Simulation summary

formula, case, theory, remark, onset energy of the oxygen K-edge NEXAFS spectrum at the 0.25 Mb level [eV], centre of gravity of the oxygen K-edge X-ray absorption spectrum over 528–548 eV [eV], position of the 1st of 3 absorption peaks at the O K edge [eV], absorption peak position E_peak at the O K edge (peak 2 of 3) [eV], O K-edge XAS peak energy E_peak (3rd of 3) [eV]
a-InGaZnO4 obtained at a quenching rate of 270 K ps⁻¹, "O atom (neighbours Zn at 1.87 Å (which has 3 O), Ga at 1.94 Å (5 O), In at 2.18 Å (6 O), Ga at 2.20 Å (5 O); 2.79 Å from the defect) at an O vacancy (charge +2; the missing O was bonded to 1 Ga and 2 Zn; nearest metals Zn at 2.2 Å, Zn at 2.4 Å, Ga at 2.5 Å, Ga at 2.7 Å and Ga at 2.7 Å), 1 eV smearing, energy calibration from the experimental ZnO peak position", r²SCAN with half a core hole, such values missed their lab check; a learned potential made the glass; includes a lasting rearrangement of the glass, 532.20, 538.71, 536.5, 538.6, 541.8